According to AMSET (r²SCAN's bands fitted to HSE06's, with spin-orbit coupling), hexagonal aluminium monotelluride (P63/mmc, no. 194) (temperature: 300, bands: hse06, carriers: electrons, doping: 19) has an AMSET electron drift mobility at T = 300 K of 182 cm² V⁻¹ s⁻¹, a second-best-axis μ_n at 300 K computed with AMSET of 204 cm² V⁻¹ s⁻¹, a relative contribution of polar optical phonons to electron scattering in the pure crystal at 300 K of 79 %, an intrinsic electron–polar-phonon scattering rate at 300 K of 17.9 per ps, an AMSET-calculated mobility at 300 K for an electron concentration of 10¹⁹ cm⁻³ of 116 cm² V⁻¹ s⁻¹ and a σ (AMSET, n_e = 10¹⁹ cm⁻³, T = 300 K) of 186 S/cm.
At the DFT-r2SCAN level, BaLa2O2 (I4/mmm) shows an average volume per atom of 34 Å^3/atom.
According to DFT-r2SCAN, orthorhombic TiV2C3 (titanium vanadium carbide) (Immm, no. 71) (spin-orbit: if heavy) has an ω_log of 30.9 meV, a clean-limit London penetration depth (r2SCAN, with any spin-orbit correction) of 50 nm, a clean-limit coherence length (r2SCAN, with any SOC correction) of 42 nm, a relative spread of the superconducting gap over the Fermi surface (r2SCAN, with any SOC correction) of 71 % and a r2SCAN λ⟨ω²⟩ with spin-orbit correction where applied of 1262 meV².
At the DFT-r2SCAN level, LaY(BO3)2 (P21/c) (temperature: 300) shows a c-axis lattice thermal conductivity at 300 K from the Boltzmann transport equation with r2SCAN of 1.58 W m⁻¹ K⁻¹.
According to DFT-HSE06, orthorhombic TiAlScBeO6 (P212121, no. 19) has a theoretical E_g (direct) of 5.17 eV.
At the DFT-PBEsol level, rhombohedral Ti2CaGe2O9 (R-3c, no. 167) shows an average volume per atom of 11 Å^3/atom.
At the r²SCAN+rVV10 level, monoclinic Al4Au3HgMg7LiO16 (P2/m, no. 10) (no spin) shows an average volume per atom of 10 Å^3/atom.
At the DFT-r2SCAN level, trigonal WRe2C (tungsten rhenium carbide) (P3m1, no. 156) shows a density ρ of 18.64 g/cc, an energy relative to competing phases of 89 meV atom⁻¹, an atomisation energy per atom of 7.67 eV atom⁻¹ and an electronic density of states at the Fermi level N(E_F) of 0.47 per eV per atom.
According to DFT-r2SCAN, trigonal ZnBe4Te5 (zinc beryllium telluride) (P3m1, no. 156) (temperature: 300) has a lattice thermal conductivity along the most conductive direction at 300 K (BTE, r2SCAN) of 31.44 W m⁻¹ K⁻¹, a r2SCAN-BTE orientationally averaged lattice thermal conductivity at 300 K in the isotopically pure limit of 31.57 W m⁻¹ K⁻¹, a four-phonon scattering rate of heat-carrying phonons normalized to their total rate at 300 K (Boltzmann equation, r2SCAN functional) of 8.8 %, a phonon MFP at 50% of cumulative κ_L at 300 K from the Boltzmann transport equation with r2SCAN of 101.4 nm, an aa component of the lattice thermal conductivity tensor at 300 K (BTE with r2SCAN force constants) of 31.44 W m⁻¹ K⁻¹ and a lattice thermal conductivity along the b axis at 300 K (BTE, r2SCAN) of 31.44 W m⁻¹ K⁻¹.
At the DFT-r2SCAN level, trigonal ScZrTc4 intermetallic (P-3m1, no. 164) shows a net magnetic moment μ of 0.0 μB per atom.
At the r²SCANh level, monoclinic SnCaLi2GeTe4 (Cm, no. 8) (remark: without LO-TO splitting) shows a highest optical phonon frequency at Γ of 322 cm^-1.
According to Boltzmann equation in r²SCAN, normal spinel lithium zinc chloride (temperature: 300) has a mean phonon Γ/ω at 300 K (r2SCAN BTE) of 9.60 %.
According to DFT-HSE06, orthorhombic CuInHfS3 (copper indium hafnium sulfide) (Cmcm, no. 63) has a theoretical E_g (direct) of 1.50 eV.
At the r²SCAN+U level, tetragonal SnFeCuLiS4 (I-4, no. 82) shows an average volume per atom of 21 Å^3/atom.
At the DFT-r2SCAN level, hexagonal BaAgSb (barium silver antimonide) (P63/mmc, no. 194) shows a bulk modulus K of 43 GPa.
According to r²SCAN+rVV10, tetragonal LiPrTe (lithium praseodymium telluride) (I4/mmm, no. 139) has a density ρ of 5.91 g/cc, an energy relative to competing phases of -31 meV atom⁻¹ and an electronic density of states at the Fermi level N(E_F) of 0.39 per eV per atom.